Calculated properties

r2SCAN+rVV10 run on tetragonal K2NaMnCl6 (I4/m, tetragonal), neutral K self-interstitial, 30 atoms per supercell finished: total spin magnetic moment of the cell = 13 μB, largest single-site spin moment (m_max) = 4.303 μB